Calculated properties

[LC-ωPBE-D3(BJ)/SMD//B3LYP-D4 with no outer waters] aqueous conversion of [Zn(C2H4NO2)(H2O)4]⁺ (octahedral, singlet, ligand bound by 1 amine N and 1 carboxyl O) to [Zn(C2H4NO2)(H2O)3]⁺ (trigonal bipyramidal, singlet, ligand bound by 1 amine N and 1 carboxyl O), balanced by liquid water; ligand, in any protonation state: glycinate (remark: not checked against measurements): standard Gibbs energy difference (products − reactants) at 25 °C = -0.7 kJ mol⁻¹
[LC-ωPBE-D3(BJ)/SMD//B3LYP-D4 with no outer waters] aqueous conversion of [Au(HSO4)(OH)(H2O)2]⁺ (square planar, singlet, ligand bound by 1 sulfuryl O, protonated at sulfuryl O) to [Au(SO4)(H2O)2]⁺ (square planar, singlet, ligand bound by 2 sulfuryl O), balanced by liquid water; ligand, in any protonation state: sulfate (remark: not checked against measurements): standard Gibbs energy difference (products − reactants) at 25 °C = 9.6 kJ mol⁻¹
[ωB97M-V/SMD//B3LYP-D4 with no outer waters] aqueous conversion of [Cu(NH2OH)2(H2O)4]²⁺ (octahedral, doublet, ligand bound by 1 O on N and 1 amine N, protonated at O on N and amine N) to [Cu(NH2OH)2(H2O)4]²⁺ (octahedral, doublet, ligand bound by 2 amine N, protonated at O on N ×2), ligand, in any protonation state: hydroxylamine (remark: not checked against measurements): standard Gibbs energy difference (products − reactants) at 25 °C = 1.2 kJ mol⁻¹
[PBE0-D3(BJ)/SMD//B3LYP-D4 with no outer waters] aqueous conversion of [ZrCl(H2O)7]³⁺ (dodecahedral, singlet) to [ZrCl(H2O)6]³⁺ (capped trigonal prismatic, singlet), water in the balanced reaction taken as liquid (remark: not checked against measurements): standard Gibbs energy difference (products − reactants) at 25 °C = 7.3 kJ mol⁻¹
[r2SCAN-D4/SMD//B3LYP-D4 with no outer waters] aqueous conversion of [Au(C3H3O4)(OH)(H2O)2]⁺ (square planar, singlet, ligand bound by 1 carboxyl O, protonated at carboxyl O) to [Au(C3H3O4)(OH)(H2O)]⁺ (square planar, singlet, ligand bound by 2 carboxyl O, protonated at carboxyl O), balanced by liquid water; ligand, in any protonation state: malonate (remark: not checked against measurements): standard Gibbs energy difference (products − reactants) at 25 °C = 3.9 kJ mol⁻¹
[r2SCAN-D4/SMD//B3LYP-D4 with no outer waters] aqueous conversion of [Hf(C2F3O2)(OH)3(H2O)2] (distorted octahedral, singlet, ligand bound by 1 carboxyl O) to [Hf(C2F3O2)(OH)3(H2O)3] (capped octahedral, singlet, ligand bound by 1 carboxyl O), balanced by liquid water; ligand, in any protonation state: trifluoroacetate (remark: not checked against measurements): standard Gibbs energy difference (products − reactants) at 25 °C = 20.7 kJ mol⁻¹
[LC-ωPBE-D3(BJ)/SMD//B3LYP-D4 with no outer waters] the aqueous conversion of [Hf(H2PO2)(OH)3(H2O)2] (distorted octahedral, singlet, ligand bound by 1 O) to [Hf(H2PO2)(OH)3(H2O)] (trigonal bipyramidal, singlet, ligand bound by 1 O), balanced by liquid water; ligand, in any protonation state: hypophosphite (remark: not checked against measurements): standard Gibbs energy difference (products − reactants) at 25 °C = 18.0 kJ mol⁻¹
[ωB97M-V/SMD//B3LYP-D4 with no outer waters] aqueous conversion of [Sr(C6H5O7)(H2O)5]⁻ (dodecahedral, singlet, ligand bound by 1 alcohol OH and 2 carboxyl O, protonated at coordinated alcohol O) to [Sr(C6H5O7)(H2O)5]⁻ (dodecahedral, singlet, ligand bound by 3 carboxyl O, protonated at alcohol O), ligand, in any protonation state: citrate (remark: not checked against measurements): standard Gibbs energy difference (products − reactants) at 25 °C = 10.2 kJ mol⁻¹
[PBE0-D3(BJ)/SMD//B3LYP-D4 with no outer waters] aqueous conversion of [Ti(C2H3O3)(OH)3(H2O)] (distorted octahedral, singlet, ligand bound by 1 alcohol OH and 1 carboxyl O, protonated at coordinated alcohol O) to [Ti(C2H2O3)(OH)2(H2O)] (trigonal bipyramidal, singlet, ligand bound by 1 alcohol O and 1 carboxyl O), balanced by liquid water; ligand, in any protonation state: glycolate (remark: not checked against measurements): standard Gibbs energy difference (products − reactants) at 25 °C = -2.8 kJ mol⁻¹
[ωB97M-V/SMD//B3LYP-D4 with no outer waters] aqueous conversion of [LaCl2(H2O)7]⁺ (capped square antiprismatic, singlet) to [LaCl2(H2O)6]⁺ (dodecahedral, singlet), water in the balanced reaction taken as liquid (remark: not checked against measurements): standard Gibbs energy difference (products − reactants) at 25 °C = -0.7 kJ mol⁻¹
[r2SCAN-D4/SMD//B3LYP-D4 with no outer waters] aqueous conversion of [SbCl4(H2O)]⁻ (distorted square pyramidal, singlet) to [SbCl4]⁻ (seesaw, singlet), water in the balanced reaction taken as liquid (remark: not checked against measurements): standard Gibbs energy difference (products − reactants) at 25 °C = -7.9 kJ mol⁻¹
[r2SCAN-D4/SMD//B3LYP-D4 with no outer waters] aqueous conversion of [Bi(NH3)4(H2O)4]³⁺ (distorted dodecahedral, singlet) to [Bi(NH3)4(H2O)3]³⁺ (pentagonal bipyramidal, singlet), water in the balanced reaction taken as liquid (remark: not checked against measurements): standard Gibbs energy difference (products − reactants) at 25 °C = -0.3 kJ mol⁻¹
[ωB97M-V/SMD//B3LYP-D4 with 12 explicit outer waters and a learned potential's vibrations] aqueous conversion of [In(NO3)2(H2O)4]⁺ (octahedral, singlet, ligand bound by 2 O) to [In(NO3)2(H2O)4]⁺ (pentagonal bipyramidal, singlet, ligand bound by 3 O), ligand, in any protonation state: nitrate (remark: not checked against measurements; unsure by about 10 kJ/mol): standard Gibbs energy difference (products − reactants) at 25 °C = 6.0 kJ mol⁻¹
[PBE0-D3(BJ)/SMD//B3LYP-D4 with no outer waters] aqueous conversion of [Ge(OH)2(H2O)] (trigonal pyramidal, singlet) to [Ge(OH)2] (bent, singlet), water in the balanced reaction taken as liquid (remark: not checked against measurements): standard Gibbs energy difference (products − reactants) at 25 °C = 3.6 kJ mol⁻¹
[r2SCAN-D4/SMD//B3LYP-D4 with no outer waters] aqueous conversion of [Y(HO2)3(H2O)3] (roughly capped square antiprismatic, singlet, ligand bound by 3 O and 3 OH, protonated at coordinated O ×3) to [Y(HO2)3(H2O)2] (dodecahedral, singlet, ligand bound by 3 O and 3 OH, protonated at coordinated O ×3), balanced by liquid water; ligand, in any protonation state: peroxide (remark: not checked against measurements): standard Gibbs energy difference (products − reactants) at 25 °C = 8.8 kJ mol⁻¹
[r2SCAN-D4/SMD//B3LYP-D4 with no outer waters] aqueous conversion of [Pb(C2H3N3)(H2O)5]²⁺ (distorted pentagonal pyramidal, singlet, ligand bound by 1 ring N, protonated at ring N) to [Pb(C2H3N3)(H2O)4]²⁺ (square pyramidal, singlet, ligand bound by 1 ring N, protonated at ring N), balanced by liquid water; ligand, in any protonation state: 1,2,4-triazole (remark: not checked against measurements): standard Gibbs energy difference (products − reactants) at 25 °C = -4.7 kJ mol⁻¹